First-principles data

At the r2SCAN+rVV10 level, the reaction BH3(g) + H* → BH2* + H2(g) (exchange with a surface group; the two bonds swap partners) at a surface Sn atom next to Ge on hydrogen-covered germanium (001) 2×1 surface (2.56 nm² cell) shows a d(B-Sn) of the new bond, product of 2.22 Å.